Calculated properties

formula; system; method; remark; nuclear quadrupole coupling constant C_Q of ¹⁷O [MHz]; asymmetry parameter of the nuclear quadrupole interaction
amorphous InGaZnO4; "O atom (bonded to 2 In and 2 Ga; 2.86 Å from the defect) (the higher in coupling of 2 such) at an O vacancy with one H 3.5 Å away (charge -1; as H on metal; the missing O was bonded to 3 In and 1 Zn; the metals nearest to the vacant site are Zn at 1.5 Å, Zn at 1.7 Å, Zn at 1.8 Å, Zn at 2.4 Å and Zn at 3.2 Å)"; r²SCAN; "such values missed their lab check; a learned potential made the glass; metals trap two of the electrons, and in HSE06 such forms are almost never as stable as charge +1; includes a lasting rearrangement of the glass"; 2.26; 0.42
amorphous In-Zn mixed oxide with a molar In-to-Zn ratio of 1:5; "O atom (bonded to 4 Zn; 3.23 Å from the defect) at interstitial H (charge +1; as a hydroxyl; nearest metals Zn at 2.2 Å, Zn at 2.3 Å, Zn at 2.5 Å, Zn at 2.8 Å and Zn at 2.9 Å)"; r²SCAN; "such values missed their lab check; a learned potential made the glass"; -1.68; 0.86